First-principles data

Crystal, Symmetry, System, observed, Theory, Work function φ [eV]
SnLaMg2Ge(100), I4mm, 6.6-Å-thick slab, -, LDA, 3.91
Co2Pt2Ni5, C2/m, "(100) surface, 10.2 Å film", -, WC, 4.22
Ru6Mo(100), C2/m, 8.4-Å-thick slab, -, HSE06, 4.36
MoVP2(10-10), P-3m1, 5.4-Å-thick slab, -, MS1, 4.80
Ni3Sr2(10-10), P-3m1, 14.0-Å-thick slab, -, PBEsol, 2.91
Ni3Ti3GeSi2(10-10), P-62m, 10.5-Å-thick slab, -, HSEsol, 3.64
Fe3RuTi4(110), P4/mmm, 10.4-Å-thick slab, -, mBEEF, 4.56
Cr8N(100), P42/mnm, 4.1-Å-thick slab, -, HSE06, 4.92
Ni2TiSi2(100), P4/nmm, 3.6-Å-thick slab, -, r2SCAN, 4.64
Ti3C2O(010), C2/m, 13.6-Å-thick slab, -, HISS, 2.92
Ga2Rh4Mg5(001), P-1, 14.9-Å-thick slab, -, r²SCAN+D3(BJ)-ATM+SOC, 4.37
niobium(111), Fd-3m, 15.4-Å-thick slab, "Nb (bcc, Im-3m): work function 4.36 eV (single crystal, (111) face)", PBEsol, 4.30
Ta2Mo5, R-3m, "(10-11) surface, 3.8 Å film", -, MGGAC, 4.14
SnCuPt4(100), C2/m, 6.6-Å-thick slab, -, HSE06, 5.11
CrNb4N5(001), I4/m, 8.6-Å-thick slab, -, r2SCAN, 2.98
Ag8Ge, -, "(100)-oriented film, around 9 angstroms thick, outermost silver swapped out for gold", -, r2SCAN, 4.90
NiIr2(010), Immm, 12.9-Å-thick slab, -, HSE06, 5.68
NiNbTi(010), Ima2, 9.1-Å-thick slab, -, PBEsol, 3.66
Sc6Zr2Ag, P-62m, "(10-10) surface, 14.6 Å film", -, BEEF-vdW, 3.72
CuPdSr2As2(11-20), P-6m2, 6.3-Å-thick slab, -, r2SCAN, 3.66
NiNb4(010), Fmmm, 6.4-Å-thick slab, -, SOGGA, 4.40
AlGaIrCa(11-20), R3m, 17.1-Å-thick slab, -, r²SCAN+SOC, 4.09
GaPd2Sr2(100), Fdd2, 7.6-Å-thick slab, -, PBEsol, 3.01
Hf2NiSi2, P4/mbm, "(100) surface, 12.3 Å film", -, r2SCAN, 3.68